## Mg2Si5N8 in Cc, No. 9, at 300 K
r²SCAN results
cubic anharmonic force as a percentage of the harmonic force at classical thermal displacements: 11
Γ_4ph as a percentage of Γ_total for heat-carrying phonons: 8
percentage of lattice thermal conductivity from wave-like tunnelling: 9

## BiAl2S4 in P4/nnc, at 600 K
r²SCAN results
cubic anharmonic force as a percentage of the harmonic force at classical thermal displacements: 24
Γ_4ph as a percentage of Γ_total for heat-carrying phonons: 14
percentage of lattice thermal conductivity from wave-like tunnelling: 11